gaseous PH(NHMe)2, name: bis(methylamino)phosphine / ωB97M-V without VV10//ωB97X-D3(BJ) / μ$_{tot}$: 2.23 D
Si monovacancy in the vicinity of the Si$_{0.75}$Ge$_{0.25}$(001)/SiO$_{2}$ interface with Si$_{0.75}$Ge$_{0.25}$ biaxially strained to the Si lattice parameter, 2.0 Å into the Si0.75Ge0.25 from interface 2, at a site bonded to 4 Si, Fermi level at the VBM of Si0.75Ge0.25, against Si / hybrid DFT (HSE06) (remark: one site in one model; includes a wider rearrangement of the stack; not converged with the cell's size; not checked against measurements) / E$_{f}$ (q = +2): 3.69 eV
H-terminated AlN(0001), reaction H* → H(g) (desorption of a radical) at a surface Al atom, θ_H = 0.75 ML, cell area 1.00 nm² / r²SCAN+rVV10 (remark: not checked against measurements) / desorption energy (E$_{des}$): 3.72 eV
polar orthorhombic (Pca21) HfO2 with Sc on 3.12% of the cation sites and Ta on 3.12% of the cation sites, stress-free, one quasi-random Hf30ScTaO64 cell / r²SCAN+rVV10 / volumetric mass density: 10.382 g/cm³ / effective polar phonon wavenumber: 311 cm^-1
a-SiO$_{2}$ with a surface OH coverage of 4.1 per nm², reaction O-H* + Ru(EtCp)2 → O-Ru(EtCp)* + EtCpH (Ru(EtCp)2 = bis(ethylcyclopentadienyl)ruthenium) at a full inhibitor layer of HCOOH (bound by HCOOH + OH* → CHO2* + H2O; 4.1 per nm²), less one molecule per cell,, slab cell with a surface area of 1.45 nm² / rev-vdW-DF2//r²SCAN+rVV10 (remark: not checked against measurements; from a constrained structure, not a true saddle; one patch of a glass that a learned potential made; the slab has a lower form) / transition-state energy referenced to the reactants at infinite separation: 2.07 eV / activation energy from the adsorbed state: 2.82 eV
gas-phase reaction GaMe2(OtBu) → GaMe2 + OtBu / PBE0-D3(BJ) / r(Ga-O), leaving ligand, reactant geometry: 1.790 Å / total Wiberg-Mayer bond index to the leaving ligand: 0.87 / relaxed stretching force constant of the bond being broken: 338 N/m / Bader charge of the leaving ligand in the reactant: -0.66 e / ΔE$_{elec}$ for dissociation into unrelaxed fragments: 403 kJ mol⁻¹
isolated Al atom dissolved in borosilicate glass (B/Si = 4/15), charge +1, Fermi level at the gap centre, ⟨lowest-energy site⟩ averaged over the simulation cells / HSE06 on r²SCAN geometries (remark: not checked against measurements; the glass is a bond-switching model) / dissolution energy with respect to a free Al atom: -2.25 eV
atomic N adsorbed on clean Ni(111), adsorbate loading of 1.20 per nm² / rev-vdW-DF2 / shortest N(adsorbate)-Ni(surface) bond length: 1.75 Å
amorphous InGaZnO_x (In/Ga/Zn molar ratio 1/2/1), O atom (bonded to 1 In, 1 Ga and 1 Zn; 3.35 Å from the defect) at interstitial H (charge +1; as a hydroxyl; nearest metals Ga at 2.4 Å, Ga at 2.4 Å, Ga at 2.7 Å, Ga at 2.8 Å and Ga at 3.2 Å) / DFT (r2SCAN) (remark: not checked against measurements; a learned potential made the glass; includes a lasting rearrangement of the glass; without the cell's charged background, about 0.2 eV higher per unit of positive charge; with the core hole its sign may differ) / initial-state O 1s core-level shift (CLS) from the mean O binding energy in the defect-free film: -0.45 eV / ΔE$_{B}$(O 1s, initial state) with respect to the same site in the defect-free cell: 0.26 eV
O-covered Ir(111) (0.25 ML, fcc sites, 2×2), O atom (bonded to C) of intact adsorbed COS, coverage = 0.98/nm2 / RPBE ΔSCF on r²SCAN+rVV10 geometries (remark: its lab check passed, but had no case like this; at best metastable, as a reacted form is lower) / binding energy of the O 1s photoemission line (zero at the Fermi level, calibrated using one measured line): 530.23 eV
conversion of one TaBr$_{5}$(g) with 5 Al(CH$_{3}$)$_{3}$(g) to Ta(s), releasing 5 Al(CH$_{3}$)$_{2}$Br(g) and 5 CH$_{3}$(g) / optB88-vdW//rev-vdW-DF2 (remark: this method missed its lab check, putting depositions too far uphill) / ΔE$_{rxn}$ (electronic): 6.94 eV / ΔG$_{rxn}$ (200 °C, each gas at 1 bar): 3.69 eV / ΔG$_{rxn}$ (300 °C, each gas at 1 bar): 3.10 eV / ΔG$_{rxn}$ (400 °C, each gas at 1 bar): 2.51 eV
the gas-phase dissociation TaF5(SMe2) → TaF5 + Me2S / B2GP-PLYP-D3(BJ)//ωB97X-D3(BJ) (remark: not checked against measurements) / BDE at 0 K: 1.09 eV
gas-phase reaction Mo(PhEt)2 → Mo(PhEt) + PhEt, PhEt: ethylbenzene / CCSD(T)//PBE0-D3(BJ) (remark: not checked against measurements) / ΔH_298K of reaction: 380.4 kJ mol⁻¹
diamond cubic Si, substitutional Se adjacent to H in an interstitial position (Se$_{\mathrm{Si}}$–H$_{\mathrm{i}}$), trigonal C_3v center, charge q = 0 / PBEsol at r²SCAN's lattice / length of the H–Si bond at the defect center in a supercell of 64 lattice sites with single-k-point sampling: 1.557 Å
amorphous Si$_{3}$N$_{4}$ surface with 4.3 NH$_{2}$ nm⁻² and 4.3 NH nm⁻², (cyclopentadienyl)tris(dimethylamido)hafnium adsorbed on a full inhibitor layer of benzenethiol (bound by PhSH + NH2* → C6H5S* + NH3; 3.4 per nm²), less one molecule per cell,, slab cell with a surface area of 1.16 nm² / r²SCAN+rVV10 (remark: one patch of a glass that a learned potential made; the slab has a lower form) / minimum interatomic distance between C of the adsorbed molecule and H of the substrate surface: 2.54 Å / precursor Hf height above the top non-hydrogen atom of the undisturbed layer: 2.4 Å / net Bader charge on the adsorbed molecule: 0.01 e
Ga+Ta co-substituted ZrO$_{2}$ with the tetragonal P42/nmc structure (cation-site fractions: 6.25% Ga, 6.25% Ta), cell and ions relaxed to zero stress, single Zr$_{28}$Ga$_{2}$Ta$_{2}$O$_{64}$ SQS cell / r²SCAN+rVV10 / average Bader charge per Ga atom: 2.00 e / average Bader charge per Zr atom: 2.70 e / average Bader charge per Ta atom: 3.04 e / average Bader charge per O atom: -1.34 e